Formula & Space group & Method & Electron band mass [m0] \\
\hline
RbKZn$_2$F$_6$ & P4/mmm & PBEsol & 0.43 \\